Computed values

HSE06 on r²SCAN geometries gives a Zn atom (bonded to 4 O; 4.00 Å from the defect) at an O vacancy holding one H (charge -1; as H on metal; the missing O was bonded to 2 In and 1 Ga; nearest metals Ga at 1.9 Å, In at 2.0 Å, In at 3.1 Å, Zn at 3.1 Å and In at 3.8 Å) in low-density a-InGaZnO4 (ρ = 4.75 g/cm³) (remark: such values missed their lab check; a learned potential made the glass; it may ionize in a larger cell; metals trap two of the electrons, and in HSE06 such forms are almost never as stable as charge +1) a ⁶⁷Zn quadrupolar coupling constant C_Q of -15.7 MHz.
HSE06 on r²SCAN geometries predicts that a Zn atom (bonded to 4 O at 1.92 to 2.08 Å) in amorphous In-Ga-Zn-O (In:Ga:Zn = 1:1:4) (sample 2, generated by quenching, no defect introduced) (remark: such values missed their lab check; a learned potential made the glass) has a ⁶⁷Zn quadrupolar coupling constant C_Q of 29.9 MHz.
HSE06 on r²SCAN geometries gives a Zn atom (bonded to 4 O at 1.93 to 2.04 Å) (the lower in coupling of 2 such) in amorphous In-Ga-Zn-O (In:Ga:Zn = 1:1:2) (sample 4, generated by quenching, no defect introduced) (remark: such values missed their lab check; a learned potential made the glass) a ⁶⁷Zn quadrupolar coupling constant C_Q of -15.2 MHz.
HSE06 on r²SCAN geometries predicts that a Zn atom (bonded to 4 O at 1.95 to 2.05 Å) (the higher in coupling of 2 such) in amorphous In-Zn oxide (In:Zn = 1:3) (defect-free, quenched sample 4) (remark: such values missed their lab check; a learned potential made the glass) has a ⁶⁷Zn quadrupolar coupling constant C_Q of 19.0 MHz.